First-principles data

## monoclinic Ba₄Fe₂MoO₁₂W (C2, no. 5)
r2SCAN+U results
computed electronic band gap E_g with SOC included: 1.24 eV

## ZrMn2Pt9 (P4/mmm)
r2SCAN results
computed electronic band gap E_g with SOC included: 0.00 eV

## monoclinic Ag₂Sc₃Sn₄ (C2/m, no. 12)
r2SCAN results
computed electronic band gap E_g with SOC included: 0.00 eV

## tetragonal Ir₃Sb₄Sr₂Zn (P4̄m2, no. 115)
r2SCAN results
computed electronic band gap E_g with SOC included: 0.00 eV

## orthorhombic IrRh₄Zn (Pmmm, no. 47)
r2SCAN results
computed electronic band gap E_g with SOC included: 0.00 eV

## monoclinic AuBa₈Mg₂ (C2/m, no. 12)
r2SCAN results
computed electronic band gap E_g with SOC included: 0.00 eV

## hexagonal C₂CuGaHf₄ (P6̄m2, no. 187)
r2SCAN results
computed electronic band gap E_g with SOC included: 0.00 eV

## monoclinic La₃Sb₄Sc (P2/c, no. 13)
HSE06 results
computed electronic band gap E_g with SOC included: 0.00 eV

## tetragonal AsSb₂Y₃ (I4/mmm, no. 139)
HSE06 results
computed electronic band gap E_g with SOC included: 0.00 eV

## monoclinic Au₂La₈Si (C2/m, no. 12)
r2SCAN results
computed electronic band gap E_g with SOC included: 0.00 eV

## tetragonal B₂Rh₅Sc₂W (P4/mbm, no. 127)
r2SCAN results
computed electronic band gap E_g with SOC included: 0.00 eV

## orthorhombic Bi₂O₆Pu (Immm, no. 71)
r2SCAN results
computed electronic band gap E_g with SOC included: 0.00 eV

## Mg2PtGa (P63/mmc)
r2SCAN results
computed electronic band gap E_g with SOC included: 0.00 eV

## tetragonal La₂MnPt₃Si₄ (P4̄m2, no. 115)
r2SCAN results
computed electronic band gap E_g with SOC included: 0.00 eV

## monoclinic P₂Te (C2/m, no. 12)
HSE06 results
computed electronic band gap E_g with SOC included: 0.00 eV

## La2NiPt (Amm2)
r2SCAN results
computed electronic band gap E_g with SOC included: 0.00 eV

## rhombohedral K₄Pu₃Se₈Tl (R3̄m, no. 166)
r2SCAN+rVV10 results
computed electronic band gap E_g with SOC included: 0.00 eV

## cubic C₄HfNb₃ (Pm3̄m, no. 221)
r2SCAN results
computed electronic band gap E_g with SOC included: 0.00 eV

## tetragonal Ca₃GaSn₁₂ (P4/mmm, no. 123)
r2SCAN results
computed electronic band gap E_g with SOC included: 0.00 eV

## monoclinic AuGe₄Rh₃ (Pm, no. 6)
r2SCAN results
computed electronic band gap E_g with SOC included: 0.00 eV

## La2Mg4RhIr (Amm2)
r2SCAN results
computed electronic band gap E_g with SOC included: 0.00 eV

## tetragonal HgO
HSE06 results
computed electronic band gap E_g with SOC included: 0.00 eV
experiment: HgO (Pnma): band gap = 2.2 eV

## tetragonal Ir₉Sc₂Zr (P4/mmm, no. 123)
r2SCAN results
computed electronic band gap E_g with SOC included: 0.00 eV

## rhombohedral Ge₃PdTe₄Y₈ (R3̄m, no. 166)
r2SCAN+rVV10 results
computed electronic band gap E_g with SOC included: 0.00 eV